First-principles data

With r2SCAN+rVV10, we obtain for a free-standing (010) slab of antipolar orthorhombic (Pbca) Hf0.5Zr0.5O2 with 6 cation layers (Miller indices referred to a 10.0 × 5.2 × 5.1 Å cell, alternating Hf and Zr planes, 5 H2O adsorbed per 51 Å² cell on each surface) (remark: the same calculation in HSE06 missed its lab check; some molecules are loosely bound and turn easily; sensitive to the arrangement of H; the k-mesh can miss a band edge) an ionisation energy (from the bulk band edge, face with the higher vacuum level) of 6.06 eV and an ionisation energy (from the bulk band edge, face with the lower vacuum level) of 5.86 eV.